crystal  space group  case  theory  remark  (2+/3+) defect level above the top of the valence band [eV]  (2+/3+) defect level below the bottom of the conduction band [eV]
o-hafnium oxide  #29  N at the O position, on the O site with 3 Hf neighbours at a mean 2.10 Å, net spin 0 μB at charge +3 and 1 μB at charge +2  r²SCAN  it has rearranged away from the named sites; this method missed its lab check  0.65  4.28